Computed values

## Pd12Mn3Mo in P4/mmm, No. 123
DFT (r2SCAN) results
energy of formation: -0.30 eV per atom

## C4H5N3Se in P-1
r2SCAN+D3(BJ) results
energy of formation: 0.00 eV per atom